DFT results

| Compound | System | Theory | Remark | Adsorption energy E_ads (negative = exothermic) [eV] |
|---|---|---|---|---|
| AlMeCl2 adsorbed on Si(100)-(2×1), with one H on each dimer atom | non-dissociative adsorption, θ = 0.85 nm⁻² | RPBE-D3//r2SCAN+rVV10 | not checked against measurements; counts from the monomer, though the vapour can be largely dimers | -0.58 |